DFT results

SiO2(101) (α-cristobalite, 4.9 single silanols/nm²), band of the O-H stretch of weakly hydrogen-bonded OH bonded to Si (one mode per cell) at the reacting site after the step O-HfCl3* + H2S → O-HfCl2(SH)* + HCl (earlier: HfCl4 binds at O-H and loses Cl as HCl), 1.6 nm² cell / rev-vdW-DF2 (remark: the product may have lower forms) / mean length of the stretching bonds: 0.993 Å
clean Si(001)-(2×1) surface, band of the Ge-H stretch of GeH bonded to three Si (one mode per cell) at the reacting site after the step SiH3CH3(g) → SiH2CH3* + H* (at neighbouring atoms of two dimers in one row (bare Ge and bare Ge)), 2.4 nm² cell / r2SCAN+rVV10 (remark: the product may have lower forms) / mean length of the stretching bonds: 1.542 Å / Cartesian force constant between the bond's two atoms (along the bond): 14.8 eV/Å²